Q: What does rev-vdW-DF2 give for 2H-tungsten(IV) selenide (+2.25% biaxial strain in the (0001) plane, other dimensions held)?
A: The frequency of the lowest Γ-point optical mode (negative values denote imaginary frequencies) is 20.37 1/cm.

Q: What does r²SCAN+D3(BJ) give for 1T-zirconium(IV) telluride (+4.5% uniaxial strain along [1-100])?
A: The frequency of the lowest Γ-point optical mode (negative values denote imaginary frequencies) is 103.4 1/cm.